First-principles data

HgSb2Se2Cl2 (C2/m)
functional: GGA-PBEsol
calculated lowest direct band-gap energy E_dir: 0.788 eV

Br2 Cl4 Mo1 Rb2 (I4/mmm)
functional: BEEF-vdW
enthalpy of formation: -1.5 eV/atom

Co4As3PSeS3 (R3)
functional: GGA-PBEsol
elastic modulus C33: 292.0 GPa
elastic modulus C44: 138.4 GPa
maximum zone-centre vibrational frequency of the computational cell: 399.8 1/cm
E_mix (ref. Co₄P₄SeS₃ and Co₄As₄SeS₃, both R3): -3.170 meV atom⁻¹
ν_VRH: 0.199
speed of sound (longitudinal, polycrystalline): 6.940 km/s

F6 Ni1 Pt1 (R3̄)
functional: r2SCAN meta-GGA
softest optical mode frequency at q = 0 (negative if unstable): 158.3 1/cm

Ge2 Si3 Sn1 (I4̄m2), +1.2% uniaxial strain along [001]
functional: PBEsol on HSE06 bands+SOC
remark: doubtful
electron mobility (directional average, 300 K): 501.1 cm²/Vs
μ_e along the stress axis at 300 K: 129.6 cm²/Vs
mean transverse electron mobility (⊥ to the loading axis, 300 K): 686.9 cm²/Vs

Cu1 S1 Te2 (Cm)
functional: optB88-vdW
average DOS within approximately ±0.2 eV of the Fermi level: 0.289 states/eV per atom
Fermi-surface average of v_F: 6.412 10⁵ m/s
orientationally averaged unscreened plasma frequency: 3.784 eV
orientationally averaged ρλ figure of merit: 25.59 10⁻¹⁶ Ω m²

MnAg8 (I4/mmm)
functional: DFT-LDA
remark: not the ground state
calculated band gap: 0.0 eV

Ge3 Pb1 (R3̄m)
functional: GGA-PBEsol
average DOS within approximately ±0.2 eV of the Fermi level: 0.147 states/eV per atom
Voigt–Reuss–Hill shear modulus: 25.87 GPa
Hill-averaged Young's modulus: 66.36 GPa
elastic modulus C11: 88.67 GPa
elastic modulus C12: 33.78 GPa
elastic modulus C13: 29.36 GPa

Mo1 Nb2 Zn1 (P4/mmm), -0.75% uniaxial strain along [110]
functional: BEEF-vdW
average DOS within approximately ±0.2 eV of the Fermi level: 0.519 states/eV per atom
strain energy: 0.626 meV atom⁻¹
uniaxial tensile stress (negative in compression): -1.518 GPa

La1 O10 Pd4 Y3 (Pm), +2.4% biaxial strain in the (001) plane
functional: r2SCAN meta-GGA
V/N: 13 Å3/atom

Al6 Sc1 Y2 (P6/mmm)
functional: GGA-PBEsol
enthalpy of formation: -0.5 eV/atom

Cl1 O1 P1 (P4/nmm)
functional: rev-vdW-DF2
m_e*: 0.26 m0

Ca6PtO8 (Fm-3m)
functional: GGA-PBEsol
softest optical mode frequency at q = 0 (negative if unstable): 141.2 1/cm
relative permittivity ε_r (electronic contribution, averaged over directions): 3.969
mean κ_lat (T = 300 K): 11.33 W m⁻¹ K⁻¹
isotropic average of the lattice thermal conductivity tensor at 300 K in the absence of isotopic disorder: 11.46 W m⁻¹ K⁻¹
orientationally averaged refractive index in the long-wavelength limit: 1.992
signed birefringence (n_ε − n_ω): 0.000

Al1 Ga1 Se1 Te2 (Cmc2₁)
functional: rVV10
V/N: 28 Å3/atom

Cl3 Hg3 N1 (Pm)
functional: SOGGA
remark: doubtful; without LO-TO splitting
highest optical phonon frequency at Γ: 556 1/cm

Sr₂MgMoO₆ (strontium magnesium molybdate) (P1̄)
functional: r2SCAN meta-GGA
enthalpy of formation: -2.9 eV/atom

purple plague (AuAl₂), -1% biaxial strain in the (111) plane
functional: SCAN
average DOS within approximately ±0.2 eV of the Fermi level: 0.288 states/eV per atom
Fermi-surface average of v_F: 11.30 10⁵ m/s
strain energy: 2.609 meV atom⁻¹
avg. in-plane stress (+ = tension): -2.197 GPa

Al3 In1 N4 (P3m1)
functional: HSE06 hybrid DFT
V/N: 12 Å3/atom

Bi2 O6 Sr1 Ti1 (R3), at 4 GPa
functional: evGW@r2SCAN
calculated band gap: 4.2 eV

Ir7 Sn1 (Fm3̄m)
functional: rVV10
V/N: 16 Å3/atom

Al1 Mg1 P1 Se1 (R3m)
functional: GGA-PBEsol
remark: without LO-TO splitting
highest optical phonon frequency at Γ: 407 1/cm

Cs2 S1 Se3 Sr1 Zn2 (Cm)
functional: r2SCAN meta-GGA
enthalpy of formation: -1.4 eV/atom

F1 Ge1 La1 N2 (Cmcm), -2.4% uniaxial strain along [100], other dimensions held
functional: DD-RSH-CAM
calculated band gap: 3.4 eV

AgNi4Sn (F-43m)
functional: r2SCAN meta-GGA
average DOS within approximately ±0.2 eV of the Fermi level: 1.029 states/eV per atom
Voigt–Reuss–Hill shear modulus: 41.74 GPa
Hill-averaged Young's modulus: 115.4 GPa
elastic modulus C11: 209.8 GPa
elastic modulus C12: 139.8 GPa
elastic modulus C44: 46.99 GPa